Calculations on the reaction Ir(C2H4)2(acac)* → Ir(CH3C(O)CC(CH3)O)(C2H4)2* + H* on Ir(211) precovered with 7.7 CO per nm² (1.82 nm² cell, acac: acetylacetonate) with harmonic transition-state theory on rev-vdW-DF2 (remark: this method missed its lab check on clean surfaces' barriers; may be too fast, as any rise to the separated fragments isn't counted) yield a log10 of the forward rate constant in s⁻¹ (200 °C) of 7.0, a log10 of the forward rate constant in s⁻¹ (300 °C) of 8.0, a log10 of the forward rate constant in s⁻¹ (400 °C) of 8.8 and a log10 of the reaction probability per collision from the gas (300 °C, if the layer doesn't block it) of -4.7.
With harmonic transition-state theory on optB88-vdW//rev-vdW-DF2, we obtain for the reaction Rh(C2H4)2(acac)* → Rh(C2H4)(acac)* + C2H4* on Rh(111) precovered with 5.7 NH per nm² (1.57 nm² cell, acac: acetylacetonate) (remark: the same calculation in rev-vdW-DF2 missed its lab check on clean surfaces' barriers; the barrier may be far too high, as the path may not begin at the reactant's lowest pose; DFT didn't follow the whole path; may be too fast, as any rise to the separated fragments isn't counted) a log10 of the forward rate constant in s⁻¹ (200 °C) of -1.2, a log10 of the forward rate constant in s⁻¹ (300 °C) of 1.2 and a log10 of the forward rate constant in s⁻¹ (400 °C) of 2.9.
Calculations on the dissociation of adsorbed CH3CH2I into adsorbed CH2CH2I and H on CH2CHCHCH2-precovered Ru(0001) (2.0 CH2CHCHCH2 per nm²) (slab cell with a surface area of 1.02 nm²) with harmonic transition-state theory on r²SCAN+rVV10//rev-vdW-DF2 (remark: the same calculation in rev-vdW-DF2 missed its lab check on clean surfaces' barriers; the saddle is mainly another motion than the bond's breaking; further bonds break past the saddle) yield a log10 of the forward rate constant in s⁻¹ (200 °C) of 12.1, a log10 of the forward rate constant in s⁻¹ (300 °C) of 12.2 and a log10 of the forward rate constant in s⁻¹ (400 °C) of 12.2.
With harmonic transition-state theory on rev-vdW-DF2, we obtain for the reaction (CH3)2NNH2* → N(CH3)2* + NH2* on Mo(110) precovered with 2.3 (Cp) per nm² (slab cell with a surface area of 1.75 nm²) (remark: this method missed its lab check on clean surfaces' barriers; may be too fast, as any rise to the separated fragments isn't counted) a log10 of the forward rate constant in s⁻¹ (200 °C) of 12.0, a log10 of the forward rate constant in s⁻¹ (300 °C) of 12.3 and a log10 of the forward rate constant in s⁻¹ (400 °C) of 12.4.